Calculated properties

an O vacancy near the interface of amorphous Al2O3 on β-Ga2O3(-201), 6.0 Å into the β-Ga2O3 from interface 1 | DFT-HSE06 (remark: one site in one model; a metastable level; this method missed its lab check) | (+2/+1) charge-state transition level above the valence-band edge of β-Ga2O3: 3.59 eV | (+1/0) charge-state transition level above the valence-band edge of β-Ga2O3: 2.85 eV
H_i near the interface between amorphous SiO2 and β-Ga2O3(-201), d = 1.6 Å from interface 2 into a-SiO2, bonding: 1 O (q = +1), 1 Ga (q = -1) | DFT-r2SCAN (remark: one site in one model; one charge is only metastable; the H stays a proton, with its electrons on the stack's own atoms; its depth differs with its charge; the same calculation in HSE06 missed its lab check) | (+1/0) charge-state transition level above the valence-band edge of β-Ga2O3: 5.25 eV